First-principles data

DFT-PBEsol run on MnFe2Al in Fm-3m, No. 225 (remark: not the ground state) finished: computed band gap = 0.00 eV
DFT-HSE06 run on infinite-layer LaNiO2, (001) in-plane biaxial strain of -2.4%, no out-of-plane cell relaxation finished: magnetic moment = 0.24 μB per atom
DFT-PBEsol run on Rb3AuCl2 in Immm finished: lowest optical phonon at the zone centre (negative if imaginary) = 39.19 cm⁻¹, mean electronic relative permittivity = 2.859, long-wavelength refractive index (mean over directions) = 1.691
DFT-PBEsol run on Y2Ni2Sn in Immm, No. 71 finished: volume = 19.3 Å³ per atom
DFT (LDA) run on blue gold (AuIn2) finished: density of states within about 0.4 eV of the Fermi level = 0.322 states/eV per atom
HISS run on TiAl2 in P6_222, No. 180, in the unit cell of TiSi2 finished: computed band gap = 0.00 eV
r2SCAN+D3(BJ)-ATM run on CuBS2 in I-42d, No. 122 finished: lowest optical phonon at the zone centre (negative if imaginary) = 104.5 cm⁻¹, mean electronic relative permittivity = 7.806, long-wavelength refractive index (mean over directions) = 2.794
BEEF-vdW run on HgAlSI in P3m1, No. 156 finished: lowest optical phonon at the zone centre (negative if imaginary) = 10.75 cm⁻¹
DFT-r2SCAN run on BeZn3Te4 in P-43m, +0.75% biaxial strain in the (111) plane finished: static dielectric constant = 10.1
DFT (LDA) run on Ti6AuAs2 in P-62m finished: formation energy = -0.69 eV per atom
GAM run on Ru2CuAl in Fm-3m, No. 225 finished: formation energy = -0.10 eV per atom
PET-OMAD-S (machine-learned potential) run on Cd2Hg4Te3SSe2 in P1, No. 1 finished: volume = 30.7 Å³ per atom
DFT-r2SCAN run on Ga3Al2N3Sb2 in R3m, No. 160 finished: density = 5.272 g/cm³, mean distance to the nearest neighbour = 2.072 Å, lattice constant a = 3.139 Å, lattice constant c = 60.77 Å, mean distance from the Sb site to its 4 nearest neighbours = 3.028 Å
DFT (LDA) run on Mg2HgZn2Te5 in R3m, No. 160, at 1 gigapascals finished: volume = 30.6 Å³ per atom
BEEF-vdW run on CaAuP in P63/mmc finished: formation energy = -0.85 eV per atom
PET-MAD-S 1.6 (machine-learned potential) run on Sn2GeSi2 in R-3m, No. 166, +0.8% (0001) biaxial strain finished: lowest optical phonon at the zone centre (negative if imaginary) = 32.45 cm⁻¹